DFT results

r2SCAN predicts that TaNb5Rh2 [P-4m2, tetragonal] has a tantalum 5d density of states at the Fermi energy per eV per tantalum atom of 0.40, a niobium 4d density of states at the Fermi energy per eV per niobium atom of 0.53 and a rhodium 4d density of states at the Fermi energy per eV per rhodium atom of 0.37.
r2SCAN predicts that Hf4MnIn3 [P4/mmm, tetragonal] has a hafnium 5d density of states at the Fermi energy per eV per hafnium atom of 0.74, a manganese 3d density of states at the Fermi energy per eV per manganese atom of 0.30, an indium 5s density of states at the Fermi energy per eV per indium atom of 0.016 and an indium 5p density of states at the Fermi energy per eV per indium atom of 0.20.